Computed values

With DFT (PBEsol), we obtain for orthorhombic OSiSr₃ (space group Imma) (biaxially strained by +1% in the (100) plane) an E_strain of 1.727 meV atom⁻¹ and a mean in-plane stress σ∥ (positive = tensile) of 1.136 GPa.
With PET-MAD-S 1.6 (machine-learned potential), we obtain for orthorhombic HgNa₂S₂SnTe₂ (space group Fmm2) (+0.5% uniaxial strain parallel to [001]) an E_strain of 0.052 meV atom⁻¹ and a stress along the uniaxial loading direction (positive for tension) of 0.106 GPa.